{"formula": "rhombohedral ordered Zr0.25Ti0.75Se2", "sg": "R-3m", "xc": "r²SCAN+rVV10", "average atomic basin volume of zirconium from Bader analysis [Å³]": 12.9, "average atomic basin volume of titanium from Bader analysis [Å³]": 9.6, "average atomic basin volume of selenium from Bader analysis [Å³]": 30.3}
{"formula": "hexagonal SmCuSi", "sg": "P63/mmc", "xc": "DFT (r2SCAN)", "average atomic basin volume of samarium from Bader analysis [Å³]": 18.6, "average atomic basin volume of copper from Bader analysis [Å³]": 17.1, "average atomic basin volume of silicon from Bader analysis [Å³]": 23.0}
{"formula": "La2Pd5", "sg": "Cccm", "xc": "DFT (r2SCAN)", "average atomic basin volume of lanthanum from Bader analysis [Å³]": 20.8, "average atomic basin volume of palladium from Bader analysis [Å³]": 19.8}
{"formula": "trigonal C6H6IN", "sg": "P32", "xc": "r²SCAN+rVV10", "average atomic basin volume of carbon from Bader analysis [Å³]": 10.9, "average atomic basin volume of hydrogen from Bader analysis [Å³]": 5.8, "average atomic basin volume of nitrogen from Bader analysis [Å³]": 15.4, "average atomic basin volume of iodine from Bader analysis [Å³]": 43.7}
{"formula": "orthorhombic MgCo4B4", "sg": "Cmme", "xc": "DFT (r2SCAN)", "average atomic basin volume of magnesium from Bader analysis [Å³]": 5.8, "average atomic basin volume of cobalt from Bader analysis [Å³]": 10.9, "average atomic basin volume of boron from Bader analysis [Å³]": 9.1}
{"formula": "cubic Y12Co6Ag", "sg": "Im-3", "xc": "DFT (r2SCAN)", "average atomic basin volume of yttrium from Bader analysis [Å³]": 20.3, "average atomic basin volume of cobalt from Bader analysis [Å³]": 25.9, "average atomic basin volume of silver from Bader analysis [Å³]": 42.5}
{"formula": "tetragonal Gd2FeCoSi2", "sg": "P-4m2", "xc": "DFT (r2SCAN)", "average atomic basin volume of gadolinium from Bader analysis [Å³]": 19.5, "average atomic basin volume of iron from Bader analysis [Å³]": 13.4, "average atomic basin volume of cobalt from Bader analysis [Å³]": 13.6, "average atomic basin volume of silicon from Bader analysis [Å³]": 21.0}
{"formula": "SrCo2(AsO4)2", "sg": "P-1", "xc": "r²SCAN+U", "average atomic basin volume of strontium from Bader analysis [Å³]": 17.3, "average atomic basin volume of cobalt from Bader analysis [Å³]": 9.8, "average atomic basin volume of arsenic from Bader analysis [Å³]": 7.6, "average atomic basin volume of oxygen from Bader analysis [Å³]": 14.4}
{"formula": "monoclinic CrOF", "sg": "P21/c", "xc": "r²SCAN+U", "average atomic basin volume of chromium from Bader analysis [Å³]": 7.9, "average atomic basin volume of oxygen from Bader analysis [Å³]": 11.9, "average atomic basin volume of fluorine from Bader analysis [Å³]": 11.5}
{"formula": "trigonal Sr5Ta4O15", "sg": "P-3m1", "xc": "DFT (r2SCAN)", "average atomic basin volume of strontium from Bader analysis [Å³]": 16.3, "average atomic basin volume of tantalum from Bader analysis [Å³]": 9.0, "average atomic basin volume of oxygen from Bader analysis [Å³]": 13.5}
{"formula": "tetragonal AcZnAl3", "sg": "I4mm", "xc": "DFT (r2SCAN)", "average atomic basin volume of actinium from Bader analysis [Å³]": 26.2, "average atomic basin volume of zinc from Bader analysis [Å³]": 24.1, "average atomic basin volume of aluminum from Bader analysis [Å³]": 19.2}
{"formula": "Pd3VSe4", "sg": "P-43m", "xc": "r²SCAN+rVV10", "average atomic basin volume of palladium from Bader analysis [Å³]": 21.6, "average atomic basin volume of vanadium from Bader analysis [Å³]": 10.2, "average atomic basin volume of selenium from Bader analysis [Å³]": 29.5}